## RbLuCoO3 (Cmcm)
r2SCAN+U results
cell volume per atom: 16.5 Å³ per atom

## Nb4Mo (No. 87)
DFT (r2SCAN) results
cell volume per atom: 17.5 Å³ per atom

## LaNi3Rh2 (Cmmm)
DFT (r2SCAN) results
closest Ni–Ni contact distance: 2.40 Å
Ni–Rh nearest-neighbor distance: 2.53 Å
La–Ni nearest-neighbor distance: 2.97 Å

## famatinite-type Cu3SbSe4
DFT (r2SCAN) results
imaginary part of the dielectric constant due to interband transitions at 3 eV: 8.1
imaginary part of the dielectric constant due to interband transitions at 5 eV: 5.4

## Er2Ti2O5S2 (I4/mmm)
r2SCAN shifted to the HSE06 gap results
remark: 4f levels left out
calculated E_onset − E_g: 0.92 eV
direct-transition absorption onset at α = 10 × 10⁴ cm⁻¹: 3.50 eV
absorption coefficient at 589 nm from direct transitions: 0.053 per μm
photovoltaic efficiency limit of a 0.5 μm film from direct optical transitions: 6.7 %

## Na3BaSr2Bi3 (No. 38)
r2SCAN+rVV10 results
E_f: -0.94 eV per atom

## Sc4ZrGa5 (P4/mmm)
DFT (r2SCAN) results
E_f: -0.62 eV per atom

## Cu12ZnGa3 (No. 123)
DFT (r2SCAN) results
second-order elastic constant C11: 174 GPa
second-order elastic constant C12: 130 GPa
second-order elastic constant C13: 141 GPa
second-order elastic constant C33: 169 GPa
second-order elastic constant C44: 84.8 GPa
second-order elastic constant C66: 79.9 GPa

## Ca2Zn3Ga (No. 8)
DFT (r2SCAN) results
second-order elastic constant C11: 83.4 GPa
second-order elastic constant C12: 29.3 GPa
second-order elastic constant C13: 34.8 GPa
second-order elastic constant C22: 125 GPa
second-order elastic constant C23: 24.0 GPa
second-order elastic constant C33: 91.4 GPa

## SrCa5S6 (No. 12)
DFT (r2SCAN) results
conduction-band effective mass at 2° from [10−1]: 0.44 m_0
electron effective mass perpendicular to that direction: 0.43 m_0

## Sr2BiMgO6 (No. 14)
DFT (r2SCAN) results
magnitude of the Bi quadrupole coupling constant: 28.3 MHz
highest ν_NQR(Bi): 4.71 MHz
principal EFG component V_zz at the Mg site: 0.17 ×10²¹ V/m²
EFG asymmetry (Mg): 0.53
magnitude of the Mg quadrupole coupling constant: 0.805 MHz
highest ν_NQR(Mg): 0.230 MHz

## Y2PdAu (No. 123)
DFT (r2SCAN) results
unscreened Drude ħω_p: 5.87 eV
first (lowest) plasmon energy: 11.57 eV
negative of the ratio of the real to the imaginary part of the permittivity at 633 nm: 1.0
α_s (opaque sample): 37 %
daylight transmission at 10 nm thickness: 59 %
width of the hyperbolic frequency range: 0.00 eV

## YRuAl11 (No. 12)
DFT (r2SCAN) results
cell volume per atom: 16.6 Å³ per atom

## Ni3VTe4 (No. 215)
DFT (r2SCAN) results
abs. cross section per particle volume (small sphere in water, 400–700 nm): 20 μm²/μm³
abs. cross section per particle volume (small sphere in water, 700–1350 nm): 6.9 μm²/μm³

## Tl3PbMn2Cl9 (No. 164)
r2SCAN+U+rVV10 results
average Bader volume of Tl: 34.0 Å3
average Bader volume of Pb: 23.3 Å3
average Bader volume of Mn: 10.8 Å3
average Bader volume of Cl: 30.1 Å3

## LaMg4Ru (No. 51)
DFT (r2SCAN) results
unscreened Drude ħω_p: 3.44 eV
minimum Drude plasma frequency over polarization directions: 2.81 eV
first (lowest) plasmon energy: 11.36 eV
negative of the ratio of the real to the imaginary part of the permittivity at 633 nm: 0.28
α_s (opaque sample): 38 %
daylight transmission at 10 nm thickness: 29 %